Calculated properties

OFR2 run on Al4Ni2IrRu (space group R-3m, no. 166) finished: DOS within ~0.4 eV of E_F = 0.477 states/eV per atom
HSE run on LaVO3 (space group R-3c) (remark: not the ground state) finished: DOS within ~0.4 eV of E_F = 0.001 states/eV per atom, largest atomic spin magnetic moment = 1.631 μB [measured: LaVO3 (distorted perovskite): ordered moment = 1.3 μB (for V, 4.2 K, neutron diffraction)]
HSE run on RuZr6Te2 (space group P31m, no. 157), Se at the Te position, sublattice concentration 1/6 finished: DOS within ~0.4 eV of E_F = 0.540 states/eV per atom
r2SCAN+SOC run on IrTa (space group Pmma, no. 51), vanadium at the Ir position (site 2 of 2), x_V = 16.7% finished: DOS within ~0.4 eV of E_F = 0.686 states/eV per atom
HISS run on Y2LaMg5 (space group I4/mmm, no. 139), neutral B interstitial, periodic cell with 40 atoms finished: DOS within ~0.4 eV of E_F = 0.492 states/eV per atom
r2SCAN+D3(BJ)-ATM run on TiZr5N6 (space group P-3m1, no. 164) finished: DOS within ~0.4 eV of E_F = 0.337 states/eV per atom
GGA-PBEsol run on cubic Laves phase Pt2Pu, neutral antisite Pu on the Pt sublattice, periodic cell with 24 atoms finished: DOS within ~0.4 eV of E_F = 2.356 states/eV per atom, DOS spin polarization near E_F = 80.78 %, net μ_spin per cell = 48.16 μB, largest atomic spin magnetic moment = 5.058 μB
r²SCAN run on FeRuLa2Si4 (space group Amm2, no. 38) finished: DOS within ~0.4 eV of E_F = 0.522 states/eV per atom
r²SCAN run on ZrY5N6 (space group C2/m, no. 12) finished: DOS within ~0.4 eV of E_F = 0.128 states/eV per atom
HSE03 run on MoW5N6 (space group P3m1, no. 156), neutral vacant N site (site 2 of 6), periodic cell with 48 atoms finished: DOS within ~0.4 eV of E_F = 0.585 states/eV per atom
r2SCAN+rVV10 run on RhMoP (space group Pnma, no. 62) finished: DOS within ~0.4 eV of E_F = 0.427 states/eV per atom
HSE run on Pd4MgSb (space group C2/m, no. 12), neutral antisite Pd on the Mg sublattice, periodic cell with 36 atoms finished: DOS within ~0.4 eV of E_F = 0.313 states/eV per atom
vdW-DF3-opt1 run on BaRh2P2 (space group I4/mmm), neutral Rh-on-P antisite, 25-atom cell finished: DOS within ~0.4 eV of E_F = 0.434 states/eV per atom
GGA-PBEsol run on Pt4IrCo3Si4 (space group I-42m, no. 121) finished: DOS within ~0.4 eV of E_F = 0.790 states/eV per atom, ΔE_mix vs. P4/nmm CoPtSi and P4/nmm IrPtSi = 4.079 meV/atom
HISS run on ZrTa2 (space group P63/mmc), W substituting for Ta (6-fold site), 1 in 24 finished: DOS within ~0.4 eV of E_F = 1.319 states/eV per atom
SCAN run on rutile tungsten dioxide (space group P42/mnm, no. 136) finished: DOS within ~0.4 eV of E_F = 0.291 states/eV per atom